At the HSE06 level, BaSb2O6 (space group P-31m) shows a computed Eg (direct) of 4.99 eV.